Compound; Space group; Theory; Remark; Result
AlPSSe3; P1; HSE06; -; theoretical band gap 2.51 eV
Al4NiRh; I422; HSE12s; -; theoretical band gap 0.00 eV
Ag2HgGeSSe3; Cm; GGA-PBEsol; -; formation energy -0.19 eV/atom
ordered Cu3In0.5Ga0.5; P-6m2; r²SCAN; -; "resistivity from phonons at 300 K (in the basal plane) 6.399 μΩ cm; resistivity from phonons at 300 K (along c) 4.585 μΩ cm; electron-phonon coupling constant λ 0.322; electrons' mean free path at 300 K 15.21 nm"
MgRu2Ta; P4/mmm; WC; -; "density of states within about 0.2 eV of the Fermi level 0.572 states/eV per atom; mean Fermi velocity 4.599 10⁵ m/s"
AgCdGaSe3; Cm; r²SCAN; without LO-TO splitting; highest zone-center phonon frequency 265 cm-1
MoRuAu; I4mm; OFR2; -; volume 15.5 Å³/atom
CaKP; P-62m; TASK; doubtful; hole mass (harmonic mean over directions) 1.831 m_e